β-Ga2O3 [C2/m], Fe on Ga's site, in its lowest form at each charge
functional: DD-r2SCAN
remark: the spin is unsure; not checked against measurements
V_rel (q = +1, EF = VBM): -0.8 Å³
relaxation volume ΔV_rel of the +1 charge state, Fermi energy at the conduction band edge: 6.4 Å³

free pair of neutral antimony and osmium atoms, lowest potential curve found, separated-atom asymptote set to zero
functional: scalar-relativistic CCSD(T)
remark: not checked against measurements; lacks spin-orbit coupling, which matters here
interaction energy ΔE_int at 1.1 Å: 196.6 eV
interaction energy ΔE_int at 1.2 Å: 127.4 eV
interaction energy ΔE_int at 1.3 Å: 82.90 eV
interaction energy ΔE_int at 1.4 Å: 53.22 eV
interaction energy ΔE_int at 1.5 Å: 33.97 eV
interaction energy ΔE_int at 1.6 Å: 20.78 eV

sinoite (N2OSi2), complex formed by carbon on the nitrogen site and an oxygen-on-nitrogen antisite defect, defect charge +1, C1 point symmetry
functional: HSE06 at r2SCAN's lattice
average distance between the defect C atom and 3 neighboring Si atoms: 1.805 Å
average distance between the defect O atom and 3 neighboring Si atoms: 1.780 Å

Pca2₁ HfO2 with 6.25% Al on cation sites and 3.12% F on anion sites, 0 GPa, one Hf30Al2O62F2 quasirandom supercell, lowest of the unconstrained ferroelectric switching paths found, 32 formula units
functional: r2SCAN+rVV10
volume per cation at the transition state: 33.08 Å³
theoretical E_gap (at the transition state): 5.02 eV

clean Cu(111) surface, S atom (bonded to H and C, and to Cu of the surface) of intact adsorbed BuSH, θ = 1.14 nm⁻²
functional: RPBE ΔSCF on r2SCAN+rVV10 geometries
remark: its lab check passed, but had no case like this
S 2p3/2 core-level binding energy relative to EF (calibrated against one experimental peak): 163.62 eV

the gas-phase ligand exchange Ru(C2H5)Cp(CO)2 + AlCl3 → Ru(C2H5)Cl(CO)2 + AlCpCl2
functional: PBE0-D3(BJ)//ωB97X-D3(BJ)
remark: not checked against measurements
enthalpy of the singlet transition state for step 1 of 2 relative to the separated reactants at 298 K: 35.8 kJ mol⁻¹

amorphous SiO2 with 4.1 OH per nm², etch step (*O)2SiF2 + HF(g) + iPrOH(g) → (*O)SiF3 + *OH + CH3(CH(CH3)(OH))(g) (HF breaking the Si-O back bond, with iPrOH as the proton's relay; once the site has reacted with 1 HF), at the Si that starts bonded to F at 1.57, F at 1.58, O at 1.60 and O at 1.61 Å, whose 1.61 Å bond breaks, 1.45 nm² cell
functional: RPBE//r2SCAN+rVV10
remark: not checked against measurements; one patch of a glass that a learned potential made; one site of one small amorphous model; the surface is metastable, as it has a lower form
energy change on co-adsorbing the two unreacted molecules (negative means bound): -0.36 eV
ΔE (separated reactants → separated products): -0.45 eV
final-state energy relative to the separated reactants (products still adsorbed): -0.36 eV
desorption energy E_des of the volatile product: -0.09 eV

tetragonal ZnZr2 [I4/mmm, no. 139], at the r2SCAN equilibrium geometry
functional: LAK + Boltzmann transport with a constant mean free path
remark: not checked against measurements; the lattice has imaginary phonons at 295 K in one or more functionals
transverse orbital magnetoresistance Δρ/ρ at Bλ = 100 T nm (averaged over three axes): 0.84 %
transverse orbital magnetoresistance Δρ/ρ at Bλ = 1000 T nm (averaged over three axes): 34 %
longitudinal Lorentz-force magnetoresistance Δρ/ρ0 (three-axis mean, B × mean free path = 100 T nm): 0.41 %
longitudinal Lorentz-force magnetoresistance Δρ/ρ0 (three-axis mean, B × mean free path = 1000 T nm): 18 %